{"compound": "an O vacancy near the interface of GeO2 on Ge(001)", "system": "3.5 Å into the amorphous GeO2 from interface 2, at a site bonded to 2 Ge", "method": "hybrid DFT (HSE06)", "remark": "one site in one model; one charge is only metastable; this method missed its lab check; includes rebonding", "energy level above the valence band of germanium for a vertical change of charge state from +1 to 0 [eV]": 0.92, "energy gained by relaxing the defect in charge state 0 from the geometry of charge state +1 [eV]": 1.88, "offset ΔQ of the potential energy minima in the configuration coordinate diagram, +1/0 [amu^½ Å]": 25.1}